Q: What does PBE give for Zr₃Mo₂N₅ (R3̄m, #166)?
A: The electronic density of states near the Fermi level (within about 0.2 eV) is 0.494 states/eV per atom.

Task: estimate the LDA result for AuAg₃ (Cmmm, #65) (+1.5% uniaxial strain parallel to [001]).
Answer: electronic density of states near the Fermi level (within about 0.2 eV) 0.282 states/eV per atom

Task: estimate the rSCAN result for NbS (P6̄m2, #187).
Answer: electronic density of states near the Fermi level (within about 0.2 eV) 0.610 states/eV per atom and ⟨vF⟩ 5.797 10⁵ m/s

Q: What does rev-vdW-DF2 give for 1T-TaSe₂ (P = 2 GPa)?
A: The electronic density of states near the Fermi level (within about 0.2 eV) is 0.492 states/eV per atom and the ⟨vF⟩ is 5.582 10⁵ m/s.

Q: What does PBE+D3 give for KLaCd₂O₄ (P4/mmm, #123) (uniaxial [100] strain of +1%, laterally clamped)?
A: The electronic density of states near the Fermi level (within about 0.2 eV) is 0.084 states/eV per atom.

Task: estimate the PBEsol result for InGe (P6₃/mmc, #194).
Answer: electronic density of states near the Fermi level (within about 0.2 eV) 0.468 states/eV per atom

Task: estimate the PBEsol result for ordered W₀.₅Mo₀.₅ (Imma, #74).
Answer: electronic density of states near the Fermi level (within about 0.2 eV) 0.535 states/eV per atom and ⟨vF⟩ 7.234 10⁵ m/s

Task: estimate the r²SCAN result for HfWN₂ (P6̄m2, #187) ((0001) in-plane biaxial strain of +4.5%, no out-of-plane cell relaxation).
Answer: electronic density of states near the Fermi level (within about 0.2 eV) 0.275 states/eV per atom, ⟨vF⟩ 2.715 10⁵ m/s, elastic strain energy 96.32 meV atom⁻¹ and ⟨σ∥⟩ (tension positive) 28.61 GPa